DFT results

At the r2SCAN+rVV10 level, MgBiSb2 (R-3m) shows a V/N of 28.5 Å³ per atom. At the r2SCAN level, hexagonal tantalum monophosphide (#187) shows a V/N of 15.8 Å³ per atom. According to r2SCANh, orthorhombic K2CdSiTe2Se2 (#42) has a V/N of 30.8 Å³ per atom. According to r2SCAN, rhombohedral NbW3 (#166) has a V/N of 16.3 Å³ per atom.